DFT results

Ga dangling bond back-bonded to three N atoms near the interface of SiO2 on the polar faces of GaN, 0.7 Å into the GaN from interface 1, the Ga face, (0001), of GaN against SiO2, total charge 0, reaction: among the atoms of Ga• + HF, a step that breaks Ga-O, Ga-F, Ga-O and O-H and forms Ga-F and H-H / DFT-r2SCAN (remark: one path at one site in one model; may include a change elsewhere in the stack; not checked against measurements) / formation energy of the final state from the neutral dangling bond and gas-phase HF -0.87 eV / reaction energy from isolated reactants to isolated products 0.53 eV
Ir-substituting Al at the [001] symmetric tilt Σ5 (310) grain boundary in CsCl-type IrAl, substituting on the most open Ir site, one antisite atom per 0.85 nm² / DFT-r2SCAN (remark: not checked against measurements) / segregation energy E_seg (zero: solute substituting in bulk IrAl, negative: bound) -1.30 eV